| Crystal | Space group | Functional | Atomic volume [Å3/atom] |
|---|---|---|---|
| RbLiFe2O4 | #14 | r2SCAN+U | 16 |
| BaAl2Ge | #63 | r²SCAN | 25 |